Simulation summary

With rev-vdW-DF2, we obtain for ZrAg2Cl6 (#148) a C33 of 33.81 GPa, a C44 of 7.18 GPa, a ν (Hill average) of 0.363, an aggregate compressional wave velocity VP of 2.841 km s⁻¹, an isotropic aggregate VS of 1.319 km s⁻¹ and a θD from elastic constants of 152.9 K.

Calculations on Hf2MgB6 (#191) (on the lattice of MgTi2B6) with DFT-PBEsol yield a C33 of 611.5 GPa, a C44 of 290.7 GPa, a ν (Hill average) of 0.176, an aggregate compressional wave velocity VP of 8.621 km s⁻¹, an isotropic aggregate VS of 5.404 km s⁻¹ and a θD from elastic constants of 863.0 K.

Calculations on Zn4RbP3 (#166) with PBEsol+D3(BJ) yield a C33 of 108.2 GPa, a C44 of 34.21 GPa, a ν (Hill average) of 0.238, an aggregate compressional wave velocity VP of 4.936 km s⁻¹, an isotropic aggregate VS of 2.893 km s⁻¹ and a θD from elastic constants of 356.0 K.

Calculations on B2PSb (#122) with DFT-r2SCAN yield a C33 of 262.0 GPa, a C44 of 149.3 GPa, a ν (Hill average) of 0.142, a Vickers hardness HV from an empirical formula of 19.12 GPa, an aggregate compressional wave velocity VP of 7.798 km s⁻¹ and an isotropic aggregate VS of 5.037 km s⁻¹.

With DFT-r2SCAN, we obtain for Pd5Ru4 (#139) a C33 of 361.5 GPa, a C44 of 133.2 GPa, a ν (Hill average) of 0.303, an aggregate compressional wave velocity VP of 5.585 km s⁻¹, an isotropic aggregate VS of 2.970 km s⁻¹ and a θD from elastic constants of 407.0 K.

With DFT-HSE06, we obtain for AlCu8 (#139) a C33 of 167.1 GPa, a C44 of 81.54 GPa, a ν (Hill average) of 0.320, an aggregate compressional wave velocity VP of 4.940 km s⁻¹, an isotropic aggregate VS of 2.540 km s⁻¹ and a θD from elastic constants of 367.7 K.

With vdW-DF3-opt1, we obtain for lithium aluminum disulfide (#122) a C33 of 65.80 GPa, a C44 of 35.37 GPa, a ν (Hill average) of 0.303, an aggregate compressional wave velocity VP of 6.154 km s⁻¹, an isotropic aggregate VS of 3.268 km s⁻¹ and a θD from elastic constants of 403.8 K.

Calculations on Mg2HgBN3 (I4/mmm) with DFT-PBEsol yield a C33 of 148.3 GPa, a C44 of 27.39 GPa and a ν (Hill average) of 0.398.

Calculations on Al4Pt2Mo (#166) with DFT-PBEsol yield a C33 of 271.9 GPa, a C44 of 67.44 GPa, a highest Γ-point phonon frequency of the simulation cell of 369.5 cm⁻¹, a ν (Hill average) of 0.309, an aggregate compressional wave velocity VP of 5.419 km s⁻¹ and an isotropic aggregate VS of 2.849 km s⁻¹.

Calculations on Ag5Ni4 (#139) (on the lattice of Ni4Cu5) with DFT-PBEsol yield a C33 of 581.8 GPa, a C44 of 213.0 GPa, a ν (Hill average) of 0.377, an aggregate compressional wave velocity VP of 7.071 km s⁻¹, an isotropic aggregate VS of 3.139 km s⁻¹ and a θD from elastic constants of 476.6 K.

With DFT-PBEsol, we obtain for Cs3TeO3F3 (#146) a C33 of 36.12 GPa, a C44 of 17.16 GPa, a ν (Hill average) of 0.344, an aggregate compressional wave velocity VP of 3.061 km s⁻¹, an isotropic aggregate VS of 1.491 km s⁻¹ and a θD from elastic constants of 180.0 K.

With DFT-r2SCAN, we obtain for ZnMgSrSi2 (#131) a C33 of 117.9 GPa, a C44 of 48.81 GPa, a ν (Hill average) of 0.212, an aggregate compressional wave velocity VP of 5.684 km s⁻¹, an isotropic aggregate VS of 3.438 km s⁻¹ and a θD from elastic constants of 411.7 K.

Calculations on Ir3MoHf4 (#139) with DFT-HSE06 yield a C33 of 400.8 GPa, a C44 of 89.61 GPa, a ν (Hill average) of 0.324, an aggregate compressional wave velocity VP of 4.442 km s⁻¹, an isotropic aggregate VS of 2.268 km s⁻¹ and a θD from elastic constants of 291.9 K.

Calculations on NiRhTa4 (#97) (on the lattice of Ta4RhSn) with DFT-r2SCAN yield a C33 of 261.5 GPa, a C44 of 60.10 GPa, a ν (Hill average) of 0.333, an aggregate compressional wave velocity VP of 3.960 km s⁻¹, an isotropic aggregate VS of 1.984 km s⁻¹ and a θD from elastic constants of 251.9 K.

Calculations on AlZnRh4Sc2 (#166) (on the lattice of Sc2Rh4ZnSn) with DFT-r2SCAN yield a C33 of 225.7 GPa, a C44 of 67.56 GPa, a ν (Hill average) of 0.289, an aggregate compressional wave velocity VP of 5.345 km s⁻¹, an isotropic aggregate VS of 2.913 km s⁻¹ and a θD from elastic constants of 387.6 K.

Calculations on Sc8AsP3S4 (#166) with DFT-PBEsol yield a C33 of 167.3 GPa, a C44 of 87.84 GPa, a ν (Hill average) of 0.227, an aggregate compressional wave velocity VP of 7.138 km s⁻¹, an isotropic aggregate VS of 4.240 km s⁻¹ and a θD from elastic constants of 535.0 K.